Computed values

Formula	System	Method	Remark	Result
amorphous InGaZnO₄ quenched at 3 K/ps	Zn atom (bonded to 5 O; 3.17 Å from the defect) at interstitial H (charge +1; as a hydroxyl; nearest metals Ga at 2.3 Å, Ga at 2.4 Å, In at 2.6 Å, Ga at 3.0 Å and Ga at 3.0 Å)	r2SCAN meta-GGA	such values missed their lab check; a learned potential made the glass	⁶⁷Zn quadrupole coupling C_Q (eQV_zz/h) -20.9 MHz; quadrupole asymmetry parameter η 0.56
amorphous In-Ga-Zn oxide (In:Ga:Zn = 1:1:2)	Zn atom (bonded to 4 O at 1.92 to 2.04 Å), defect-free, quenched sample 1	r2SCAN meta-GGA	such values missed their lab check; a learned potential made the glass	⁶⁷Zn quadrupole coupling C_Q (eQV_zz/h) -15.4 MHz; quadrupole asymmetry parameter η 0.84
amorphous InZnO_x (In/Zn = 1/3)	Zn atom (neighbours O at 1.97, 1.97, 2.00 and 2.04 Å; nearest metal Zn at 2.87 Å; 3.69 Å from the defect) at an O vacancy (charge +2; the missing O was bonded to 3 In and 1 Zn; nearest metals In at 2.0 Å, In at 2.2 Å, In at 2.6 Å, Zn at 2.8 Å and Zn at 2.9 Å)	r2SCAN meta-GGA	such values missed their lab check; a learned potential made the glass; includes a lasting rearrangement of the glass	⁶⁷Zn quadrupole coupling C_Q (eQV_zz/h) 22.2 MHz; quadrupole asymmetry parameter η 0.82
amorphous In-Ga-Zn-O (In:Ga:Zn = 1:1:4)	Zn atom (bonded to 5 O; 3.71 Å from the defect) at an O vacancy holding one H (charge -1; as H on metal; the missing O was bonded to 2 Ga and 1 Zn; nearest metals Ga at 1.8 Å, Zn at 1.9 Å, Ga at 2.7 Å, Ga at 3.1 Å and Ga at 3.4 Å)	HSE06 on r2SCAN geometries	such values missed their lab check; a learned potential made the glass; it may ionize in a larger cell; metals trap two of the electrons, and in HSE06 such forms are almost never as stable as charge +1; the sign means little, as η is near 1	⁶⁷Zn quadrupole coupling C_Q (eQV_zz/h) -29.1 MHz